Task: estimate the PET-OMat-S (machine-learned potential) result for intermetallic GdCo2Ni3 (Cmmm) (remark: not the ground state).
Answer: isotropic shear modulus μ (Hill approximation) 62.30 GPa, E_VRH 161.9 GPa, ω_max(Γ) of the simulation cell 291.3 cm^-1, E_mix (ref. GdCo5 and GdNi5, both P6/mmm) 16.27 meV per atom, VRH Poisson's ratio 0.299 and polycrystalline longitudinal sound velocity 4.898 km/s

Task: estimate the r²SCAN result for the (10-10) face of scandium gold germanide ScAuGe (P63mc) (film thickness 7.5 Å).
Answer: N(E) within ~0.2 eV of EF 0.580 states/eV per atom